gaseous NbCl4(OSiMe3), name: tetrachloro(trimethylsiloxo)niobium by ωB97X-D3(BJ) => shortest centre–ligand Nb–Cl bond distance 2.291 Å, largest Nb–Cl separation between centre and ligand 2.342 Å, d(Nb–O) 1.788 Å, narrowest Cl–Nb–Cl angle 87 °, largest chlorine–niobium–chlorine bond angle 170 °, smallest angle subtended at niobium by its chlorine and oxygen neighbours 94 °